[DFT-r2SCAN] C2 Hf1 Ta1 (R-3m): bulk resistivity at room temperature = 16.4 μΩ cm
[DFT-r2SCAN] Al1 Pt1 Sc1 (Pnma): bulk resistivity at room temperature = 30.4 μΩ cm
[DFT-r2SCAN] Ir3 La1 Ni2 (P6/mmm): bulk resistivity at room temperature = 24.5 μΩ cm
[DFT-r2SCAN] C2 Nb2 Zr1 (Immm): bulk resistivity at room temperature = 17.6 μΩ cm
[DFT-PBEsol] C6 Hf6 Sn4 Ta3 (P-3m1): bulk resistivity at room temperature = 24.2 μΩ cm
[DFT-PBEsol] BaLa9Al2N8 (P4mm): bulk resistivity at room temperature = 94.4 μΩ cm